DFT results

With r2SCAN+rVV10, we obtain for the Pt(001)/P4mm-BaTiO3(001)/Pt(001) junction in short circuit (17 cation planes thick, ending in TiO2, fcc Pt strained to fit the film, abrupt single-domain model, planes counted from the interface that the polarization points away from) (remark: not checked against measurements) a mean cation Bader charge in cation plane 7 of 2.30 e, a mean cation Bader charge in cation plane 8 of 1.56 e, a mean cation Bader charge in cation plane 9 of 2.30 e, a mean cation Bader charge in cation plane 10 of 1.56 e, a mean cation Bader charge in cation plane 11 of 2.30 e and a mean cation Bader charge in cation plane 12 of 1.56 e. Calculations on MoF6/Mo(111) with optB88-vdW//rev-vdW-DF2 (remark: the same calculation in rev-vdW-DF2 missed its lab check on binding energies) yield a harmonic free energy of adsorption at 10 Pa (200 °C) of -2.49 eV, a harmonic free energy of adsorption at 10 Pa (300 °C) of -2.29 eV and a harmonic free energy of adsorption at 10 Pa (400 °C) of -2.09 eV.